Simulation summary

With r²SCAN, we obtain for tetragonal Y₂PbO(110) surface in I-42d, #122 an IP of 3.35 eV.
Calculations on monoclinic RbBi₄Se₇(51-2) surface in C2/m, #12 with r²SCAN yield an IP of 5.01 eV.
Calculations on tetragonal Sr₂Zn₃As₂O₂(105) surface in I4/mmm, #139 with r²SCAN yield an IP of 3.65 eV.
Calculations on the (201) surface of Gd8CoAl7O24 in P-1 with r²SCAN yield an IP of 6.09 eV.
With r²SCAN, we obtain for the (001) surface of CuGa2AsSe2 in I-4m2 an IP of 4.87 eV.
With r2SCAN+rVV10, we obtain for the (11-20) surface of ZnMnTe2 in R3m an IP of 5.70 eV.
Calculations on orthorhombic Li₂Ge₂O₅(010) surface in Ccc2, #37 with r²SCAN yield an IP of 6.71 eV.
Calculations on the (100) surface of BiAsS3 in Pna21 with r²SCAN yield an IP of 5.31 eV.